Simulation summary

| crystal | space group | functional | net magnetisation with non-collinear spins allowed [μB per formula unit] |
|---|---|---|---|
| TlCrSe2 | R-3m | r2SCAN, by a search for non-collinear orders | 3.01 |